Calculated properties

* Ga$_3$B$_2$P$_5$ [Imm2]: PET-MAD-S 1.6+D3(BJ) (machine-learned potential) (remark: without LO-TO splitting) highest-frequency Γ mode without LO–TO splitting 694 cm^-1
* sodium lanthanum telluride NaLaTe$_2$ [P$\bar{3}$m1]: PBEsol (remark: without LO-TO splitting) highest-frequency Γ mode without LO–TO splitting 178 cm^-1
* GaAlNP [R3m]: r2SCAN (remark: without LO-TO splitting) highest-frequency Γ mode without LO–TO splitting 684 cm^-1
* rhodium aluminum sulfide RhAl$_3$S$_6$ [R$\bar{3}$], uniaxial strain ∥ [0001]: +1.6%: PBEsol (remark: without LO-TO splitting) highest-frequency Γ mode without LO–TO splitting 396 cm^-1